GaCrS3 in C2/c
functional: DFT-r2SCAN
K_0: 84 GPa